DFT results

r²SCAN predicts that a (001)-oriented surface of tetragonal Pt2Ni [I4/mmm] (16.5 Å film) has a specific surface energy of 1.82 J m⁻².
HISS+SOC predicts that a (110)-oriented surface of orthorhombic HfTa3Si2 [Fmm2] (4.4 Å film) (remark: doubtful: it includes the strain energy of another functional's geometry) has a specific surface energy of 2.59 J m⁻².
PET-OMat-S (machine-learned potential) predicts that a (110)-oriented surface of cubic V2MoFe [Fm-3m] (6.2 Å film) has a specific surface energy of 2.72 J m⁻².
HISS predicts that a (010)-oriented surface of monoclinic Ca2Cu2Sn [C2/c] (5.6 Å film) (remark: doubtful: it includes the strain energy of another functional's geometry) has a specific surface energy of 0.78 J m⁻².
r²SCAN predicts that a (110)-oriented surface of monoclinic ScCuSe2 [C2/m] (11.1 Å film) has a specific surface energy of 0.62 J m⁻².
MACE-MPA-0 (machine-learned potential) predicts that a (110)-oriented surface of tetragonal Y4HfRh5 [P4/mmm] (7.0 Å film) has a specific surface energy of 1.16 J m⁻².
AM05 predicts that the (001) surface of Sr3SiO [Pnma] (14.1 Å film) (remark: doubtful: it includes the strain energy of another functional's geometry) has a specific surface energy of 0.75 J m⁻².
PBEsol predicts that a (001)-oriented surface of tetragonal Mn2Ge [I4/mmm] (6.1 Å film) has a specific surface energy of 1.07 J m⁻².
r²SCAN gives a (11-20)-oriented surface of trigonal Hf2ZrSiC4 [P3m1] (3.5 Å film) a specific surface energy of 1.64 J m⁻².
r²SCAN gives the (100) surface of Mg6AgAl [I4/mmm] (4.5 Å film) a specific surface energy of 0.80 J m⁻².
PBEsol predicts that the (100) surface of SrCaTi2O6 [I-42m] (8.1 Å film) has a specific surface energy of 1.09 J m⁻².
PBEsol+D3(BJ) predicts that a (11-20)-oriented surface of 2H-Au (8.6 Å film) (remark: doubtful: it includes the strain energy of another functional's geometry) has a specific surface energy of 1.85 J m⁻². In the lab, Au (Fm-3m) shows a mean surface energy of 1.37 J/m² (in ultra high vacuum or helium).
r2SCAN+SOC gives a (001)-oriented surface of orthorhombic WHg2TlF6 [Immm] (9.7 Å film) a specific surface energy of 0.08 J m⁻².
PBEsol gives a (001)-oriented surface of cubic CoSeS [P213] (5.6 Å film) a specific surface energy of 0.63 J m⁻².
LDA gives the (100) surface of V3Co7 [C2/m] (18.6 Å film) (remark: doubtful: it includes the strain energy of another functional's geometry) a specific surface energy of 3.17 J m⁻².
r²SCAN gives a (100)-oriented surface of tetragonal YFe2BSi [I4mm] (5.6 Å film) a specific surface energy of 1.97 J m⁻².